amorphous SiO2 surface carrying 4.1 × 10¹⁴ OH/cm², band of the O-H stretch of hydrogen-bonded OH bonded to Si (one mode per cell) at the reacting site before the step O-H* + O-Ru(C5H5)* → (O)2Ru* + CpH (earlier: RuCp2 binds at O-H and loses Cp as CpH), 1.5 nm² surface cell by GGA-PBEsol (remark: not checked against measurements; one small patch, and a learned potential made the glass) → absolute IR intensity A per cell (E-field perpendicular to the surface) 11 km/mol